First-principles data

formula, case, theory, remark, ground-state IAO charge of In [e]
amorphous HfO2 on amorphous In3GaZn2O8, In atom (bonded to 5 O at 2.05 to 2.32 Å and 1 H at 2.13 Å; bonded to the added H; 3.3 Å into the amorphous In3GaZn2O8 from the interface) at an O vacancy with added 2 H (charge +2; 1.3 Å into the amorphous In3GaZn2O8 from the interface) in a stack, HSE, one small model of the interface, 1.16